A Bi atom occupying a Ge lattice site (BiGe) (site 2 of 3) in monoclinic BaSrGe3 (C2/c) (1 out of 18) was studied in GAM (remark: doubtful: it includes the strain energy of another functional's geometry), where its substitution energy equals -0.08 eV.

Within DFT (r2SCAN), neutral antisite Hf on the Au sublattice (HfAu) in orthorhombic HfPdAu2 (Pmmn) (32 atoms per supercell) is found to have a density of states within about 0.4 eV of the Fermi level of 0.425 states/eV per atom.